Computed values

Formula & Space group & System & Functional & Result \\
\hline
GeSiO4 & Cmmm & F substituting for O (next to 2 Ge and 1 Si), 1 in 16 & LDA & computed widest gap near the Fermi level 1.946 eV; computed gap between filled and empty levels 0.000 eV \\
IrLaSi$_3$ & I4mm & Al substituting for Si ($\mathrm{Al_{Si}}$) (5-fold site), 1 out of 15 & r2SCAN & density of states within about 0.4 eV of the Fermi level 0.288 states/eV per atom \\